Calculated properties

Calculations on LaNiAl3 in Pnma with r2SCAN yield an interband ε_2 at 0.5 eV of 66, an interband ε_2 at 0.75 eV of 38, an interband ε_2 at 1 eV of 30, an interband ε_2 at 1.25 eV of 24, an interband ε_2 at 1.5 eV of 27 and an interband ε_2 at 2 eV of 22.
With r2SCAN, we obtain for Mg₆AgIn₂ in No. 12 an interband ε_2 at 3 eV of 5.0 and an interband ε_2 at 5 eV of 1.1.
Calculations on Ca₂Cu₃ZnSi₄ in No. 115 with r2SCAN yield an interband ε_2 at 0.5 eV of 37, an interband ε_2 at 0.75 eV of 28, an interband ε_2 at 1 eV of 19, an interband ε_2 at 1.25 eV of 14, an interband ε_2 at 1.5 eV of 11 and an interband ε_2 at 2 eV of 13.
Calculations on MnCoZn in P3m1 with r2SCAN yield an interband ε_2 at 0.5 eV of 17, an interband ε_2 at 0.75 eV of 23, an interband ε_2 at 1 eV of 31, an interband ε_2 at 1.25 eV of 16, an interband ε_2 at 1.5 eV of 15 and an interband ε_2 at 2 eV of 17.
Calculations on La₂Mg₁₅In₂ in No. 166 with r2SCAN yield an interband ε_2 at 3 eV of 11 and an interband ε_2 at 5 eV of 1.9.
Calculations on La₆YIn₂ in No. 12 with r2SCAN yield an interband ε_2 at 0.5 eV of 90, an interband ε_2 at 0.75 eV of 66, an interband ε_2 at 1 eV of 51, an interband ε_2 at 1.25 eV of 44, an interband ε_2 at 1.5 eV of 36 and an interband ε_2 at 2 eV of 24.
With r2SCAN, we obtain for Ca₂Rh₄InSb₃ in No. 115 an interband ε_2 at 3 eV of 7.0 and an interband ε_2 at 5 eV of 6.2.
With r²SCAN+rVV10, we obtain for AuSn5Te4 in I4/mmm an interband ε_2 at 0.5 eV of 41, an interband ε_2 at 0.75 eV of 58, an interband ε_2 at 1 eV of 55, an interband ε_2 at 1.25 eV of 54, an interband ε_2 at 1.5 eV of 51 and an interband ε_2 at 2 eV of 27.
Calculations on NdMgNi₄H₇ in No. 216 with r2SCAN yield an interband ε_2 at 3 eV of 10 and an interband ε_2 at 5 eV of 4.9.
Calculations on Ni₉GaSb₂ in No. 123 with r2SCAN yield an interband ε_2 at 3 eV of 9.1 and an interband ε_2 at 5 eV of 8.9.
Calculations on Ti₂NbAuC in No. 123 with r2SCAN yield an interband ε_2 at 0.5 eV of 24, an interband ε_2 at 0.75 eV of 25, an interband ε_2 at 1 eV of 25, an interband ε_2 at 1.25 eV of 27, an interband ε_2 at 1.5 eV of 22 and an interband ε_2 at 2 eV of 26.
With r2SCAN, we obtain for YNiRuB2 in I-4m2 an interband ε_2 at 3 eV of 12 and an interband ε_2 at 5 eV of 7.0.
Calculations on NbMn4P2 in P42/mnm with r2SCAN yield an interband ε_2 at 0.5 eV of 78, an interband ε_2 at 0.75 eV of 62, an interband ε_2 at 1 eV of 42, an interband ε_2 at 1.25 eV of 36, an interband ε_2 at 1.5 eV of 30 and an interband ε_2 at 2 eV of 22.
Calculations on YCu₂Sn₂ in No. 129 with r2SCAN yield an interband ε_2 at 3 eV of 14 and an interband ε_2 at 5 eV of 7.6.
With r2SCAN, we obtain for Zr3Ti3CoAs2 in P-62m an interband ε_2 at 0.5 eV of 74, an interband ε_2 at 0.75 eV of 39, an interband ε_2 at 1 eV of 35, an interband ε_2 at 1.25 eV of 35, an interband ε_2 at 1.5 eV of 26 and an interband ε_2 at 2 eV of 17.
With r²SCAN+rVV10, we obtain for AuHg₃Br in No. 166 an interband ε_2 at 0.5 eV of 6.9, an interband ε_2 at 0.75 eV of 9.0, an interband ε_2 at 1 eV of 10, an interband ε_2 at 1.25 eV of 5.4, an interband ε_2 at 1.5 eV of 5.7 and an interband ε_2 at 2 eV of 9.4.
Calculations on LaCu2Sb2 in Cmcm with r2SCAN yield an interband ε_2 at 0.5 eV of 45, an interband ε_2 at 0.75 eV of 31, an interband ε_2 at 1 eV of 20, an interband ε_2 at 1.25 eV of 16, an interband ε_2 at 1.5 eV of 14 and an interband ε_2 at 2 eV of 16.
With r2SCAN, we obtain for BaPt2Si2 in C2/m an interband ε_2 at 3 eV of 8.7 and an interband ε_2 at 5 eV of 6.5.
Calculations on YPd₂Al in No. 194 with r2SCAN yield an interband ε_2 at 0.5 eV of 102, an interband ε_2 at 0.75 eV of 38, an interband ε_2 at 1 eV of 20, an interband ε_2 at 1.25 eV of 13, an interband ε_2 at 1.5 eV of 12 and an interband ε_2 at 2 eV of 7.3.
With r2SCAN, we obtain for La₃Ag₂Ga₄ in No. 12 an interband ε_2 at 3 eV of 12 and an interband ε_2 at 5 eV of 8.0.
Calculations on TiCuBi in Pmma with r²SCAN+rVV10 yield an interband ε_2 at 0.5 eV of 30, an interband ε_2 at 0.75 eV of 23, an interband ε_2 at 1 eV of 21, an interband ε_2 at 1.25 eV of 23, an interband ε_2 at 1.5 eV of 26 and an interband ε_2 at 2 eV of 19.
Calculations on Mg₅Pd₄In in No. 123 with r2SCAN yield an interband ε_2 at 0.5 eV of 82, an interband ε_2 at 0.75 eV of 50, an interband ε_2 at 1 eV of 32, an interband ε_2 at 1.25 eV of 21, an interband ε_2 at 1.5 eV of 18 and an interband ε_2 at 2 eV of 13.
With r2SCAN, we obtain for Mg7In2Ga2 in C2/m an interband ε_2 at 3 eV of 7.2 and an interband ε_2 at 5 eV of 1.4.
Calculations on EuRu₄P₁₂ in No. 204 with r2SCAN yield an interband ε_2 at 3 eV of 15 and an interband ε_2 at 5 eV of 17.